| Compound | Case | Method | Remark | Result |
|---|---|---|---|---|
| amorphous In-Ga-Zn-O (In:Ga:Zn = 1:3:2) | Zn atom (bonded to 4 O; 3.90 Å from the defect) at interstitial H (charge +1; as a hydroxyl; nearest metals Ga at 2.3 Å, Ga at 2.4 Å, Zn at 2.5 Å, Zn at 2.9 Å and Ga at 3.1 Å) | LAK on r2SCAN geometries | such values missed their lab check; a learned potential made the glass; includes a lasting rearrangement of the glass | ⁶⁷Zn quadrupolar coupling constant C_Q -6.4 MHz |
| H* release from Mo((CH$_3$)$_3$CN)2(N(CH$_3$)$_2$)2* to form Mo((CH$_3$)$_3$CN)2(CH$_3$NCH$_2$)(N(CH$_3$)$_2$)* on Mo(110) bearing a coadsorbed B layer of 24.0 atoms per nm² | 1.75 nm² surface supercell | rev-vdW-DF2 | this method missed its lab check on clean surfaces' barriers; the search may have missed a lower arrangement of the layer; the products may have a lower form, or attract | reverse barrier height, E$_b$,rev, from products at infinite separation on the surface 0.90 eV |
| C-type yttrium(III) oxide | Y-site vanadium, Y site with O coordination number 6 and average bond distance 2.28 Å, supercell moment 0 μB for charge +2, 1 μB for charge +1 | HSE06 + one-dimensional multiphonon theory | from an extrapolated curve; other routes probably dominate; such values missed their lab check badly, and real capture can be far faster | σ$_n$ (direct multiphonon, 300 K, q = +2) 9.4e-23 cm²; σ$_n$ (direct multiphonon, 150 K, q = +2) 3.2e-24 cm²; σ$_n$ (direct multiphonon, 450 K, q = +2) 2.7e-21 cm²; electron capture coefficient C$_n$ at 300 K by direct multiphonon capture, initial charge state +2 1.5e-15 cm³/s; E$_σ$ for electron capture near 300 K, initial charge state q = +2 0.19 eV |
| bare (100)-oriented MgO surface | one impact of a neutral 50 eV Ar atom, incident along the normal, aimed at a point 0.1 Å from the middle of the widest gap between the top atoms, on a line that passes 1.40 Å from O at the top and 1.45 Å from Mg at the top, slab at 0 K | r2SCAN+rVV10 on r2SCAN geometries | not checked against measurements; one trajectory, not a mean | energy of the relaxed slab containing the Ar, plus the ejecta at rest, minus that of the untouched slab and the free projectile 7.35 eV |